With r²SCAN+rVV10, we obtain for the reaction Si-O + HF → Si-F + H-O of one molecule with one Si-O bond in glassy SiO_x at x = 1.5 (Si44O66 structural model) (at one 1.63 Å bond picked as typical, with the attacked Si bonded to 3 O and 1 Si, and the leaving O to 2 Si at an angle of 146° to the bond, with the molecule beside it, before it reacts) (remark: the glass is a bond-switching model) a QTAIM charge of the attacked Si center of 2.46 e, a QTAIM charge of the leaving O atom of -1.64 e, a Bader charge q of the F from the incoming molecule of -0.79 e and a partial charge (Bader) on the transferred H of 0.75 e. Calculations on the reaction Si-CH3 + CH3OH → Si-OCH3 + CH4 of one molecule with one Si-CH3 bond in hydrogenated amorphous silicon carbonitride (a-SiCN:H, 39 at.% H, Si36N22C28H54 cell) (post-reaction structure, single representative site, starting from Si-C length 1.87 Å, attacked Si coordination 1 N + 3 C, leaving C coordination 3 H + 1 Si, angles at C of 111, 111 and 112 deg to the bond) with r²SCAN+rVV10 (remark: the glass is a bond-switching model) yield a QTAIM charge of the attacked Si center of 2.98 e and a Bader charge q of the O from the incoming molecule of -1.39 e. With r²SCAN+rVV10, we obtain for the reaction Si-C + HCl → Si-Cl + H-C of one molecule with one Si-C bond in carbon-bridged OSG (SiCOH) with bridging CH2:O = 1:3 (model Si32C16O48H32) (at one 1.87 Å bond picked for a low transition state, with the attacked Si bonded to 2 O and 2 C, and the leaving C to 2 H and 2 Si at angles of 108°, 108° and 120° to the bond, before the molecule comes) (remark: the glass is a bond-switching model) a QTAIM charge of the attacked Si center of 3.03 e and a QTAIM charge of the leaving C atom of -1.44 e. Calculations on the reaction Si-O + HCl → Si-Cl + H-O of one molecule with one Si-O bond in amorphous silicon oxycarbide with 9% C and no H (modelled as Si42C10O64) (at one 1.67 Å bond picked as typical, with the attacked Si bonded to 3 O and 1 C, and the leaving O to 2 Si at an angle of 131° to the bond, before the molecule comes) with r²SCAN+rVV10 (remark: the glass is a bond-switching model) yield a QTAIM charge of the attacked Si center of 3.09 e and a QTAIM charge of the leaving O atom of -1.62 e. Calculations on the reaction Si-N + CH3OH → Si-OCH3 + H-N of one molecule with one Si-N bond in hydrogenated amorphous silicon nitride (a-SiN:H, 20 at.% H, Si44N62H26 supercell) (at one 1.74 Å bond picked as typical, with the attacked Si bonded to 1 H and 3 N, and the leaving N to 3 Si at angles of 111° and 126° to the bond, at the transition state) with r²SCAN+rVV10 (remark: the glass is a bond-switching model; the attacked bond doesn't fully break) yield a QTAIM charge of the attacked Si center of 2.99 e, a QTAIM charge of the leaving N atom of -2.20 e, a Bader charge q of the O from the incoming molecule of -1.28 e and a partial charge (Bader) on the transferred H of 0.56 e. With r²SCAN+rVV10, we obtain for the reaction Si-OH + HF → Si-F + H2O of one molecule with one Si-OH bond in amorphous SiO2 with one OH group to six Si (modelled as Si36O75H6) (at one 1.62 Å bond picked for a low transition state, with the attacked Si bonded to 4 O, and the leaving O to 1 H and 1 Si at an angle of 118° to the bond, before the molecule comes) (remark: the glass is a bond-switching model) a QTAIM charge of the attacked Si center of 3.25 e and a QTAIM charge of the leaving O atom of -1.46 e. With r²SCAN+rVV10, we obtain for the reaction Si-O + H2O → Si-OH + H-O of one molecule with one Si-O bond in amorphous SiO2 (densified) (product state for one 1.62 Å Si–O bond chosen for a low-energy transition state, attacked Si bonded to 4 O, leaving O bonded to 2 Si with a bond angle of 138°) (remark: the glass is a bond-switching model) a QTAIM charge of the attacked Si center of 3.26 e, a QTAIM charge of the leaving O atom of -1.45 e, a Bader charge q of the O from the incoming molecule of -1.45 e and a partial charge (Bader) on the transferred H of 0.65 e. With r²SCAN+rVV10, we obtain for the reaction Si-C + HF → Si-F + H-C of one molecule with one Si-C bond in hydrogenated amorphous SiC with 42 atomic percent hydrogen (simulated as Si40C44H60) (at one 1.89 Å bond picked as typical, with the attacked Si bonded to 4 C, and the leaving C to 2 H and 2 Si at angles of 105°, 107° and 115° to the bond, with the molecule beside it, before it reacts) (remark: the glass is a bond-switching model) a QTAIM charge of the attacked Si center of 2.75 e, a QTAIM charge of the leaving C atom of -1.39 e, a Bader charge q of the F from the incoming molecule of -0.80 e and a partial charge (Bader) on the transferred H of 0.74 e. Calculations on the reaction Si-O + H2O → Si-OH + H-O of one molecule with one Si-O bond in a-SiOCN containing 11 at.% H (Si40O40N18C10H14 cell) (at one 1.63 Å bond picked as typical, with the attacked Si bonded to 2 O, 1 N and 1 C, and the leaving O to 2 Si at an angle of 126° to the bond, in the product) with r²SCAN+rVV10 (remark: the glass is a bond-switching model; the attacked bond doesn't fully break) yield a QTAIM charge of the attacked Si center of 3.08 e, a QTAIM charge of the leaving O atom of -1.55 e, a Bader charge q of the O from the incoming molecule of -1.43 e and a partial charge (Bader) on the transferred H of 0.70 e. With r²SCAN+rVV10, we obtain for the reaction Si-O + NH3 → Si-NH2 + H-O of one molecule with one Si-O bond in borophosphosilicate glass (Si28B6P4O75, B:P:Si = 3:2:14) (transition state for attack on a representative 1.61 Å Si–O bond, attacked Si coordinated by 4 O, leaving O by 2 Si at 139° to that bond) (remark: the glass is a bond-switching model; a higher saddle may lie on the way) a QTAIM charge of the attacked Si center of 3.22 e, a QTAIM charge of the leaving O atom of -1.52 e, a Bader charge q of the N from the incoming molecule of -1.56 e and a partial charge (Bader) on the transferred H of 0.63 e. With r²SCAN+rVV10, we obtain for the reaction Si-N + H2 → Si-H + H-N of one molecule with one Si-N bond in vitreous Si3N4 (in the activated complex formed at one typical 1.74 Å bond, where the attacked Si has 4 N ligands and the departing N binds 3 Si at 109° and 130° to that bond) (remark: a learned potential made the glass; the attacked bond doesn't fully break) a QTAIM charge of the attacked Si center of 3.06 e, a QTAIM charge of the leaving N atom of -2.15 e, a partial charge (Bader) on the attacking H of the molecule of -0.56 e and a partial charge (Bader) on the transferred H of 0.39 e. With r²SCAN+rVV10, we obtain for the reaction Si-N + HF → Si-F + H-N of one molecule with one Si-N bond in vitreous Si4O5N2 (at one 1.71 Å bond picked as typical, with the attacked Si bonded to 1 O and 3 N, and the leaving N to 3 Si at angles of 113° and 119° to the bond, in the product) (remark: a learned potential made the glass; the attacked bond doesn't fully break) a QTAIM charge of the attacked Si center of 3.18 e, a QTAIM charge of the leaving N atom of -2.05 e, a Bader charge q of the F from the incoming molecule of -0.87 e and a partial charge (Bader) on the transferred H of 0.49 e. With r²SCAN+rVV10, we obtain for the reaction Si-O + HF → Si-F + H-O of one molecule with one Si-O bond in porous OSG (SiCOH) with CH3/Si = 2/3 (Si27C18O45H54 cell) (at one 1.63 Å bond picked for a low product, with the attacked Si bonded to 3 O and 1 C, and the leaving O to 2 Si at an angle of 138° to the bond, at the transition state) (remark: the glass is a bond-switching model; the highest of 2 saddles) a QTAIM charge of the attacked Si center of 3.15 e, a QTAIM charge of the leaving O atom of -1.56 e, a Bader charge q of the F from the incoming molecule of -0.82 e and a partial charge (Bader) on the transferred H of 0.69 e. Calculations on the reaction Si-O + HCl → Si-Cl + H-O of one molecule with one Si-O bond in amorphous silicon oxyfluoride (SiOF) whose F atomic fraction is 7% (represented by Si36F8O68) (one typical scissile bond of 1.62 Å in the bare host, first coordination shell of the Si to be attacked: 4 O, of the leaving O: 2 Si subtending 142°) with r²SCAN+rVV10 (remark: the glass is a bond-switching model) yield a QTAIM charge of the attacked Si center of 3.28 e and a QTAIM charge of the leaving O atom of -1.63 e. With r²SCAN+rVV10, we obtain for the reaction Si-O + H2 → Si-H + H-O of one molecule with one Si-O bond in vitreous HfSiO4 (one typical scissile bond of 1.61 Å in the bare host, first coordination shell of the Si to be attacked: 4 O, of the leaving O: 2 Si subtending 136°) (remark: a learned potential made the glass) a QTAIM charge of the attacked Si center of 3.23 e and a QTAIM charge of the leaving O atom of -1.63 e. Calculations on the reaction Si-O + NH3 → Si-NH2 + H-O of one molecule with one Si-O bond in glassy SiO_x at x = 1.75 (Si40O70 structural model) (transition state of the reaction at one 1.63 Å bond chosen for a low-energy saddle point, where the Si under attack has 4 O neighbours and the leaving O has 2 Si, its other bond lying at 137° to this one) with r²SCAN+rVV10 (remark: the glass is a bond-switching model) yield a QTAIM charge of the attacked Si center of 3.23 e, a QTAIM charge of the leaving O atom of -1.52 e, a Bader charge q of the N from the incoming molecule of -1.54 e and a partial charge (Bader) on the transferred H of 0.59 e. With r²SCAN+rVV10, we obtain for the reaction Si-N + HF → Si-F + H-N of one molecule with one Si-N bond in vitreous Si2N2O (in the activated complex formed at one typical 1.75 Å bond, where the attacked Si has 4 N ligands and the departing N binds 3 Si at 109° and 121° to that bond) (remark: a learned potential made the glass; the attacked bond doesn't fully break) a QTAIM charge of the attacked Si center of 3.10 e, a QTAIM charge of the leaving N atom of -2.20 e, a Bader charge q of the F from the incoming molecule of -0.82 e and a partial charge (Bader) on the transferred H of 0.65 e. Calculations on the reaction Si-O + HF → Si-F + H-O of one molecule with one Si-O bond in vitreous MgSiO3 (at one 1.7 Å bond picked as typical, with the attacked Si bonded to 4 O, and the leaving O to 2 Si and 1 Mg at angles of 110° and 111° to the bond, with the molecule beside it, before it reacts) with r²SCAN+rVV10 (remark: a learned potential made the glass) yield a QTAIM charge of the attacked Si center of 3.21 e, a QTAIM charge of the leaving O atom of -1.63 e, a Bader charge q of the F from the incoming molecule of -0.84 e and a partial charge (Bader) on the transferred H of 0.74 e. Calculations on the reaction Si-O + HCl → Si-Cl + H-O of one molecule with one Si-O bond in methyl-terminated OSG (SiCOH) with Me/Si = 1.0 (Si22C22O33H66 cell) (at one 1.64 Å bond picked for a low transition state, with the attacked Si bonded to O at 1.61, O at 1.64, O at 1.64 and C at 1.84 Å, and the leaving O to 2 Si at an angle of 127° to the bond, at the transition state) with r²SCAN+rVV10 (remark: the glass is a bond-switching model) yield a QTAIM charge of the attacked Si center of 3.04 e, a QTAIM charge of the leaving O atom of -1.49 e, a Bader charge q of the Cl from the incoming molecule of -0.75 e and a partial charge (Bader) on the transferred H of 0.65 e. With r²SCAN+rVV10, we obtain for the reaction Si-N + NH3 → Si-NH2 + H-N of one molecule with one Si-N bond in a-SiBCN containing 8 at.% H (Si28B24N54C8H10 cell) (molecule adsorbed but not yet reacted at one 1.75 Å bond chosen as representative, with 4 N around the target Si and 3 Si around the leaving N, at 99° and 125° to the bond) (remark: the glass is a bond-switching model) a QTAIM charge of the attacked Si center of 3.11 e, a QTAIM charge of the leaving N atom of -2.32 e, a Bader charge q of the N from the incoming molecule of -1.18 e and a partial charge (Bader) on the transferred H of 0.41 e. With r²SCAN+rVV10, we obtain for the reaction Si-C + HF → Si-F + H-C of one molecule with one Si-C bond in hydrogenated amorphous silicon carbonitride (SiCN:H) with 21% H (modelled as Si46N32C26H28) (at one 1.91 Å bond picked as typical, with the attacked Si bonded to 2 N and 2 C, and the leaving C to 1 H and 3 Si at angles of 97°, 112° and 127° to the bond, with the molecule beside it, before it reacts) (remark: the glass is a bond-switching model) a QTAIM charge of the attacked Si center of 2.89 e, a QTAIM charge of the leaving C atom of -2.12 e, a Bader charge q of the F from the incoming molecule of -0.80 e and a partial charge (Bader) on the transferred H of 0.71 e. Calculations on the reaction Si-O + NH3 → Si-NH2 + H-O of one molecule with one Si-O bond in amorphous carbon-doped silicon oxide (SiCOH) with a methyl/Si molar ratio of one third (represented by Si30C10O55H30) (transition state for attack on a representative 1.6 Å Si–O bond, attacked Si coordinated by 4 O, leaving O by 2 Si at 153° to that bond) with r²SCAN+rVV10 (remark: the glass is a bond-switching model) yield a QTAIM charge of the attacked Si center of 3.23 e, a QTAIM charge of the leaving O atom of -1.57 e, a Bader charge q of the N from the incoming molecule of -1.49 e and a partial charge (Bader) on the transferred H of 0.53 e. Calculations on the reaction Si-Si + H2O → Si-OH + H-Si of one molecule with one Si-Si bond in Si-rich a-SiN:H with 13 at.% H (Si52N56H16 model) (at one 2.58 Å bond picked as typical, with the attacked Si bonded to 3 N and 1 Si, and the leaving Si to 3 N and 1 Si at angles of 100°, 117° and 123° to the bond, in the product) with r²SCAN+rVV10 (remark: the glass is a bond-switching model; other bonds change too) yield a QTAIM charge of the attacked Si center of 3.06 e, a QTAIM charge of the leaving Si atom of 2.97 e, a Bader charge q of the O from the incoming molecule of -1.42 e and a partial charge (Bader) on the transferred H of -0.66 e. With r²SCAN+rVV10, we obtain for the reaction Si-O + H2O → Si-OH + H-O of one molecule with one Si-O bond in B-doped silica glass with B/Si = 4/15 (simulated as Si30B8O72) (at one 1.63 Å bond picked for a low transition state and for a low product, with the attacked Si bonded to 4 O, and the leaving O to 1 B and 1 Si at an angle of 137° to the bond, in the product) (remark: the glass is a bond-switching model) a QTAIM charge of the attacked Si center of 3.26 e, a QTAIM charge of the leaving O atom of -1.46 e, a Bader charge q of the O from the incoming molecule of -1.46 e and a partial charge (Bader) on the transferred H of 0.66 e. Calculations on the reaction Si-Si + HF → Si-F + H-Si of one molecule with one Si-Si bond in hydrogenated amorphous silicon, with 10% H (modelled as H12Si108) (at one 2.37 Å bond picked as typical, with the attacked Si bonded to 4 Si, and the leaving Si to 4 Si at angles of 90°, 96° and 116° to the bond, in the product) with r²SCAN+rVV10 (remark: a learned potential made the glass) yield a QTAIM charge of the attacked Si center of 0.62 e, a QTAIM charge of the leaving Si atom of 0.70 e, a Bader charge q of the F from the incoming molecule of -0.91 e and a partial charge (Bader) on the transferred H of -0.66 e. Calculations on the reaction Si-O + NH3 → Si-NH2 + H-O of one molecule with one Si-O bond in phosphorus-doped oxide (PSG) with 1 P per 8 Si (Si32P4O74 cell) (at one 1.65 Å bond picked for a low transition state, with the attacked Si bonded to 4 O, and the leaving O to 1 P and 1 Si at an angle of 153° to the bond, in the product) with r²SCAN+rVV10 (remark: the glass is a bond-switching model) yield a QTAIM charge of the attacked Si center of 3.23 e, a QTAIM charge of the leaving O atom of -1.46 e, a Bader charge q of the N from the incoming molecule of -1.68 e and a partial charge (Bader) on the transferred H of 0.68 e.